First-principles data

We ran MACE-MPA-0 (machine-learned potential) on LiSc2NbO6 (space group R3) and found that its shear modulus (Hill average) is 58.22 GPa, its Young's modulus (Hill average) is 144.3 GPa, its elastic constant C11 is 211.2 GPa, its elastic constant C12 is 83.61 GPa, its elastic constant C13 is 34.51 GPa and its elastic constant C33 is 136.7 GPa.
We ran WC on PbMg2GeAs4 (space group #82) and found that its shear modulus (Hill average) is 20.87 GPa, its Young's modulus (Hill average) is 55.04 GPa, its elastic constant C11 is 70.20 GPa, its elastic constant C12 is 40.51 GPa and its elastic constant C13 is 42.06 GPa.
We ran PBEsol on ordered HgS0.625Te0.375 (space group #156) and found that its shear modulus (Hill average) is 13.93 GPa, its Young's modulus (Hill average) is 38.25 GPa, its elastic constant C11 is 69.72 GPa, its elastic constant C12 is 42.74 GPa, its elastic constant C13 is 36.47 GPa and its elastic constant C33 is 79.24 GPa.
We ran PBEsol on Hg2BeTe3 (space group #156) and found that its shear modulus (Hill average) is 16.95 GPa, its Young's modulus (Hill average) is 45.21 GPa, its elastic constant C11 is 65.12 GPa, its elastic constant C12 is 31.38 GPa, its elastic constant C13 is 32.53 GPa and its elastic constant C33 is 89.57 GPa.
When NbVO5 (space group P4/nmm) is calculated with PBEsol, the shear modulus (Hill average) is 46.73 GPa, the Young's modulus (Hill average) is 120.2 GPa, the elastic constant C11 is 229.4 GPa, the elastic constant C12 is 61.97 GPa and the elastic constant C13 is 52.96 GPa.
When GaIrV (space group #189) is calculated with MACE-MPA-0 (machine-learned potential), the shear modulus (Hill average) is 65.71 GPa, the Young's modulus (Hill average) is 176.8 GPa, the elastic constant C11 is 317.1 GPa, the elastic constant C12 is 185.2 GPa, the elastic constant C13 is 109.4 GPa and the elastic constant C33 is 287.2 GPa.
We ran PET-MAD-S 1.6 (machine-learned potential) on CaNaRb2F6 (space group #225) and found that its shear modulus (Hill average) is 14.38 GPa, its Young's modulus (Hill average) is 38.04 GPa, its elastic constant C11 is 69.95 GPa, its elastic constant C12 is 18.68 GPa, its elastic constant C44 is 9.56 GPa and its Poisson's ratio (Hill average) is 0.323.
We ran PET-MAD-S 1.6 (machine-learned potential) on SnPt2ZnSr (space group #119) and found that its shear modulus (Hill average) is 27.38 GPa, its Young's modulus (Hill average) is 74.80 GPa, its elastic constant C11 is 118.4 GPa, its elastic constant C12 is 66.57 GPa, its elastic constant C13 is 84.98 GPa and its elastic constant C33 is 140.5 GPa.
When half-Heusler NiTiGe is calculated with r2SCAN, the shear modulus (Hill average) is 94.09 GPa, the Young's modulus (Hill average) is 236.0 GPa, the elastic constant C11 is 268.1 GPa, the elastic constant C12 is 106.0 GPa, the elastic constant C44 is 104.0 GPa and the highest zone-centre vibration of the computed cell is 301.4 cm⁻¹.
We ran PET-OMat-S (machine-learned potential) on HfTiSi (space group P-62m) and found that its shear modulus (Hill average) is 74.47 GPa, its Young's modulus (Hill average) is 189.3 GPa, its elastic constant C11 is 231.7 GPa, its elastic constant C12 is 85.12 GPa, its elastic constant C13 is 104.6 GPa and its elastic constant C33 is 188.6 GPa.
When Al3CuNiIr (space group #99) is calculated with PET-OMat-S (machine-learned potential), the shear modulus (Hill average) is 76.39 GPa, the Young's modulus (Hill average) is 197.7 GPa, the elastic constant C11 is 239.4 GPa, the elastic constant C12 is 119.3 GPa, the elastic constant C13 is 131.9 GPa and the elastic constant C33 is 198.3 GPa.
When AgW2Ta2 (space group #139) is calculated with MACE-MPA-0 (machine-learned potential) (remark: doubtful: it relaxed to a cell whose proportions differ from the given one's by over 8%), the shear modulus (Hill average) is 64.59 GPa, the Young's modulus (Hill average) is 174.0 GPa, the elastic constant C11 is 302.3 GPa, the elastic constant C12 is 143.6 GPa, the elastic constant C13 is 158.4 GPa and the elastic constant C33 is 207.1 GPa.
When Na2CuTaS4 (space group I-42m) is calculated with PET-OMat-S (machine-learned potential), the shear modulus (Hill average) is 5.88 GPa, the Young's modulus (Hill average) is 16.75 GPa, the elastic constant C11 is 47.71 GPa, the elastic constant C12 is 31.81 GPa, the elastic constant C13 is 30.03 GPa and the elastic constant C33 is 58.79 GPa.
When La2AgSi (space group Fm-3m) is calculated with MACE-MPA-0 (machine-learned potential), the shear modulus (Hill average) is 19.63 GPa, the Young's modulus (Hill average) is 52.44 GPa, the elastic constant C11 is 71.81 GPa, the elastic constant C12 is 43.90 GPa, the elastic constant C44 is 24.68 GPa and the Poisson's ratio (Hill average) is 0.336.
When In2AuCu2 (space group #156) is calculated with PET-OMat-S (machine-learned potential), the shear modulus (Hill average) is 24.15 GPa, the Young's modulus (Hill average) is 65.94 GPa, the elastic constant C11 is 110.3 GPa, the elastic constant C12 is 78.39 GPa, the elastic constant C13 is 46.75 GPa and the elastic constant C33 is 172.3 GPa.
We ran PET-OMat-S (machine-learned potential) on ZnAuZr (space group #194) and found that its shear modulus (Hill average) is 53.29 GPa, its Young's modulus (Hill average) is 139.0 GPa, its Poisson's ratio (Hill average) is 0.304, its longitudinal speed of sound in a polycrystal is 4.157 km/s, its transverse speed of sound in a polycrystal is 2.205 km/s and its elastic Debye temperature is 280.7 K.
When SnNi4SiO8 (space group #216) is calculated with MACE-MPA-0 (machine-learned potential), the shear modulus (Hill average) is 71.29 GPa, the Young's modulus (Hill average) is 189.1 GPa, the highest zone-centre vibration of the computed cell is 734.6 cm⁻¹, the energy of mixing from Ni2SiO4 and Ni2SnO4 in the Fd-3m structure is 25.32 meV/atom, the Poisson's ratio (Hill average) is 0.326 and the longitudinal speed of sound in a polycrystal is 6.971 km/s.
We ran PET-OMat-S (machine-learned potential) on ordered Sc0.5In0.5N (space group #12) and found that its shear modulus (Hill average) is 104.3 GPa, its Young's modulus (Hill average) is 261.6 GPa, its Poisson's ratio (Hill average) is 0.255, its longitudinal speed of sound in a polycrystal is 7.068 km/s, its transverse speed of sound in a polycrystal is 4.055 km/s and its elastic Debye temperature is 581.0 K.
When ZnCdCs2F6 (space group #225) is calculated with CAM-B3LYP, the shear modulus (Hill average) is 31.98 GPa, the Young's modulus (Hill average) is 83.24 GPa, the elastic constant C11 is 108.6 GPa, the elastic constant C12 is 50.41 GPa, the elastic constant C44 is 34.05 GPa and the highest zone-centre vibration of the computed cell is 454.9 cm⁻¹.
We ran SevenNet-l3i5 (machine-learned potential) on In2CN2O2 (space group #194) and found that its shear modulus (Hill average) is 15.29 GPa, its Young's modulus (Hill average) is 43.82 GPa, its elastic constant C11 is 140.9 GPa, its elastic constant C12 is 119.8 GPa, its elastic constant C13 is 90.71 GPa and its elastic constant C33 is 114.7 GPa.
We ran PET-MAD-S 1.6 (machine-learned potential) on Cs4Na4PoTe3 (space group I4mm) and found that its shear modulus (Hill average) is 7.67 GPa, its Young's modulus (Hill average) is 19.70 GPa, its highest zone-centre vibration of the computed cell is 181.0 cm⁻¹, its energy of mixing from CsNaPo and CsNaTe in the P4/nmm structure is 0.450 meV/atom, its Poisson's ratio (Hill average) is 0.283 and its longitudinal speed of sound in a polycrystal is 2.477 km/s.
When NiCo3 (space group Pmmm) is calculated with MACE-MPA-0 (machine-learned potential), the shear modulus (Hill average) is 113.6 GPa, the Young's modulus (Hill average) is 289.8 GPa, the Poisson's ratio (Hill average) is 0.276, the longitudinal speed of sound in a polycrystal is 6.405 km/s, the transverse speed of sound in a polycrystal is 3.564 km/s and the elastic Debye temperature is 532.4 K.
We ran rVV10 on LiC2N3 (space group #63) and found that its shear modulus (Hill average) is 17.07 GPa, its Young's modulus (Hill average) is 44.03 GPa and its Poisson's ratio (Hill average) is 0.290.
When Pr2CaS3 (space group #164) is calculated with PET-OMat-S (machine-learned potential), the shear modulus (Hill average) is 35.14 GPa, the Young's modulus (Hill average) is 90.15 GPa, the elastic constant C11 is 110.3 GPa, the elastic constant C12 is 41.63 GPa, the elastic constant C13 is 54.03 GPa and the elastic constant C33 is 102.8 GPa.
When ordered Na0.6Li0.4I (space group #44) is calculated with PBEsol, the shear modulus (Hill average) is 5.70 GPa, the Young's modulus (Hill average) is 15.30 GPa, the Poisson's ratio (Hill average) is 0.342, the longitudinal speed of sound in a polycrystal is 2.559 km/s and the transverse speed of sound in a polycrystal is 1.256 km/s.
We ran PET-MAD-S 1.6 (machine-learned potential) on Zn2Pb2SeSTe2 (space group #6) and found that its shear modulus (Hill average) is 17.81 GPa, its Young's modulus (Hill average) is 46.02 GPa, its Poisson's ratio (Hill average) is 0.291, its longitudinal speed of sound in a polycrystal is 3.043 km/s, its transverse speed of sound in a polycrystal is 1.651 km/s and its elastic Debye temperature is 178.6 K.
We ran PET-OMAD-S (machine-learned potential) on Zn2HgMg2Te5 (space group #160) and found that its shear modulus (Hill average) is 13.87 GPa, its Young's modulus (Hill average) is 37.32 GPa, its elastic constant C11 is 61.86 GPa, its elastic constant C12 is 30.58 GPa, its elastic constant C13 is 26.68 GPa and its elastic constant C33 is 71.15 GPa.
We ran SevenNet-0 (machine-learned potential) on Hg5S4Te (space group I-4m2) and found that its shear modulus (Hill average) is 6.94 GPa, its Young's modulus (Hill average) is 19.79 GPa, its elastic constant C11 is 61.08 GPa, its elastic constant C12 is 29.28 GPa, its elastic constant C13 is 40.25 GPa and its elastic constant C33 is 54.17 GPa.
We ran PET-OMAD-S (machine-learned potential) on ScAsSe3 (space group #11) and found that its shear modulus (Hill average) is 19.57 GPa, its Young's modulus (Hill average) is 49.97 GPa, its Poisson's ratio (Hill average) is 0.277, its longitudinal speed of sound in a polycrystal is 3.564 km/s, its transverse speed of sound in a polycrystal is 1.980 km/s and its elastic Debye temperature is 228.4 K.
We ran PET-OMat-S (machine-learned potential) on Au3Co (space group #166) and found that its shear modulus (Hill average) is 17.51 GPa, its Young's modulus (Hill average) is 50.34 GPa, its elastic constant C11 is 171.1 GPa, its elastic constant C12 is 130.2 GPa, its elastic constant C13 is 110.2 GPa and its elastic constant C33 is 163.3 GPa.
We ran PET-OMAD-S (machine-learned potential) on Y2AuCuGe2 (space group P3m1) and found that its shear modulus (Hill average) is 52.40 GPa, its Young's modulus (Hill average) is 133.3 GPa, its elastic constant C11 is 185.1 GPa, its elastic constant C12 is 81.92 GPa, its elastic constant C13 is 66.98 GPa and its elastic constant C33 is 110.8 GPa.
When AlVNb2N2 (space group #44) is calculated with PET-OMat-S (machine-learned potential), the shear modulus (Hill average) is 86.16 GPa, the Young's modulus (Hill average) is 225.6 GPa, the Poisson's ratio (Hill average) is 0.309, the longitudinal speed of sound in a polycrystal is 7.002 km/s, the transverse speed of sound in a polycrystal is 3.680 km/s and the elastic Debye temperature is 525.3 K.